Calculated properties

rubidium gold copper oxide (Rb2AuCuO2) (space group C2/m) by r2SCAN -> Debye temperature Θ_D from the average sound velocity 140.2 K